{"compound": "Sr3Pt7Zn2", "space_group": "R-3m", "method": "r²SCAN", "field gradient Vzz (Zn) [×10²¹ V/m²]": -8.00, "field gradient's asymmetry (Zn)": 0.00, "quadrupole coupling size (Zn) [MHz]": 23.6, "highest NQR line (Zn) [MHz]": 7.08}
{"compound": "Zr2Ru4Ga3", "space_group": "C2/m", "method": "r²SCAN", "energy of formation [eV/atom]": -0.5}
{"compound": "lanthanum cadmium rhodium oxide (La2CdRhO6)", "space_group": "P2_1/c", "method": "r²SCAN", "net moment [μB/atom]": 0.1}
{"compound": "C10H22Cl6Ga2Se2", "space_group": "P-1", "method": "r2SCAN+rVV10 shifted to the HSE06 gap", "onset of direct absorption at 1 per μm [eV]": 5.59, "calculated onset above band gap [eV]": 0.02, "onset of direct absorption at 10 per μm [eV]": 5.82, "direct absorption at 589 nm [per μm]": 0.00, "efficiency of an ideal solar cell 0.5 μm thick by direct absorption [%]": 0.0}
{"compound": "Ag5Au intermetallic", "space_group": "P4/mmm", "method": "r²SCAN", "colour CIELAB (L*)": 98, "colour CIELAB (a*)": -4, "colour CIELAB (b*)": 11, "colour CIELAB (C*)": 12}
{"compound": "Mg2TaPt3Sb3", "space_group": "Cc", "method": "r²SCAN", "bulk modulus [GPa]": 122}
{"compound": "LiMgVF6", "space_group": "P42nm", "method": "r2SCAN+U shifted to the HSE06 gap", "refractive index at long wavelengths": 1.47, "electronic permittivity": 2.16, "refractive index at 589 nm": 1.48, "birefringence at long wavelengths": 0.023, "birefringence at 589 nm": 0.024, "Abbe number": 77}
{"compound": "Rb4La3UTe8", "space_group": "R-3m", "method": "r2SCAN+rVV10", "mean electron mass [m_e]": 0.65}
{"compound": "Mn3TiSe6", "space_group": "R3", "method": "r²SCAN", "nearest neighbours (Ti–Se) [Å]": 2.54, "nearest neighbours (Mn–Se) [Å]": 2.56}
{"compound": "palladium copper telluride (Pd6Cu5Te)", "space_group": "Immm", "method": "r²SCAN", "absorption of a small sphere in water (400 to 700 nm) [μm²/μm³]": 20, "absorption of a small sphere in water (700 to 1350 nm) [μm²/μm³]": 4.4}
{"compound": "NbV2Pd8 intermetallic", "space_group": "C2/m", "method": "r²SCAN", "plasma frequency [eV]": 2.01, "rms Fermi velocity [×10⁵ m/s]": 1.78, "resistivity times mean free path [×10⁻¹⁶ Ω m²]": 24.1, "lowest plasma frequency [eV]": 1.88, "highest plasma frequency [eV]": 2.20, "resistivity times mean free path along best axis [×10⁻¹⁶ Ω m²]": 20.5}
{"compound": "cesium titanium phosphide (Cs2TiP2)", "space_group": "Ibam", "method": "r2SCAN+rVV10", "volume [Å³/atom]": 34}